compound  system  theory  remark  result
first transition state in the aqueous cleavage of the Si-N bond of Si(NH2)3-NH2 (a cluster model of silicon nitride) by NH2OH (by its O)  3 further explicit waters, etchant at 1 mol/L, associative path; at this point: Si-O forms  ωB97M-V/SMD//B3LYP-D4  -  Si-N Wiberg bond order (bond to the leaving group) 0.54; intrinsic atomic orbital charge on the central Si 1.74 e; intrinsic atomic orbital charge on the leaving N -0.80 e; Si-O Wiberg bond order (forming bond) 0.14
bare (01-12) facet of Cr2O3  reaction Cr* + Hacac(g) → Cr(acac)* + H* (on O) at a top Cr atom (originally bonded to 5 O), 1.32 nm² cell  HSE06-D3(BJ)//r2SCAN+rVV10  not checked against measurements  reaction energy of the ligand's uptake -2.58 eV
an O vacancy in a stack of amorphous Al2O3 between Ru(0001) electrodes  3.6 Å from the electrode's outer plane at interface 2, in the amorphous Al2O3, at a site bonded to 3 Al, 10.5×10¹³ per cm²  hybrid DFT (HSE06)  one site in one model; run without spin; unstable Bader basins  number of Bader electrons that the electrode gains from the defect 0.06
Si  pair made of a substitutional aluminum impurity and a substitutional gold impurity, net spin 2 μB at charge 0 and 1 μB at charge -1  DFT (r2SCAN)  the spin is unsure; a lower electronic state was found; such values missed their lab check  emission width at 0 K (electron capture at charge 0) 0.06 eV; emission width at 0 K (hole capture at charge -1) 0.09 eV
gas-phase reaction Cd(OtBu)2 → Cd(OtBu) + OtBu  -  a collision-limit estimate on ωB97M-V//PBE0-D3(BJ)  not checked against measurements  log10 of an upper bound on the high-pressure rate constant in s⁻¹ (200 °C) -12.9; log10 of an upper bound on the high-pressure rate constant in s⁻¹ (300 °C) -7.2; log10 of an upper bound on the high-pressure rate constant in s⁻¹ (400 °C) -3.1
gas-phase dissociation Mo(NtBu)F⁺ → Mo(NtBu)⁺ + F  -  ωB97M-V//ωB97X-D3(BJ)  not checked against measurements  dissociation energy at 0 K 4.72 eV
a-InGaZnO (In:Ga:Zn = 2:1:1)  Ga atom (with a share of the trapped electrons; neighbours O at 1.85, 1.87 and 1.96 Å; nearest metal In at 2.74 Å; 3.33 Å from the defect) at interstitial H (charge -1; as a hydroxyl; nearest metals In at 2.5 Å, In at 2.7 Å, Zn at 2.7 Å, In at 2.8 Å and Ga at 3.0 Å)  LAK on r2SCAN geometries  such values missed their lab check; a learned potential made the glass; metals trap two of the electrons, and in HSE06 such forms are almost never as stable as charge +1; includes a lasting rearrangement of the glass; the sign means little, as η is near 1  quadrupole coupling C_Q of ⁷¹Ga -17.2 MHz; field-gradient asymmetry η 0.89
SiH2I2 adsorbed on Si-terminated PtSi(011) (axes b < a < c) precovered with 6.3 Cl per nm²  1.58 nm² cell  RPBE//rev-vdW-DF2  the same calculation in rev-vdW-DF2 missed its lab check on clean surfaces; the surface itself rearranges; it binds differently on the clean surface  change in adsorption energy from the clean surface (positive if weaker) -0.07 eV
the reaction Ir(MeCp)* + O* → Ir* + cyclo[C(CH3)(O)CHCHCHCH]* on Ir(211)  -  harmonic transition-state theory on RPBE//rev-vdW-DF2  the saddle is only one stage's, and another may be higher; the barrier may be too low, as DFT didn't follow the whole path; DFT didn't follow the whole path  log10 of the forward rate constant in s⁻¹ (200 °C, per site at unit coverages) -22.6; log10 of the forward rate constant in s⁻¹ (300 °C, per site at unit coverages) -16.5; log10 of the forward rate constant in s⁻¹ (400 °C, per site at unit coverages) -12.3; log10 of the backward rate constant in s⁻¹ (300 °C, per site at unit coverages) -5.4
gaseous WF2Cl4  name: tetrachlorodifluorotungsten  ωB97M-V//ωB97X-D3(BJ)  not checked against measurements  vertical ionization energy 11.51 eV; adiabatic ionization energy 10.43 eV
solid In(iPr-amd)2Cl  molecular crystal, space group C2/c, 2 formula units per primitive cell  r2SCAN-D4//rev-vdW-DF2  the same calculation in rev-vdW-DF2 missed its lab check on differences between like compounds  static sublimation energy (no vibrations) 129.1 kJ/mol; sublimation enthalpy at 298 K 125.6 kJ/mol; D4 dispersion part of the static sublimation energy 81.3 kJ/mol
the gas-phase reaction HfCl4(NH3) → HfCl4 + NH3  -  a collision-limit estimate on CCSD(T)//PBE0-D3(BJ)  not checked against measurements  log10 of an upper bound on the high-pressure rate constant in s⁻¹ (200 °C) 6.5; log10 of an upper bound on the high-pressure rate constant in s⁻¹ (300 °C) 8.3; log10 of an upper bound on the high-pressure rate constant in s⁻¹ (400 °C) 9.5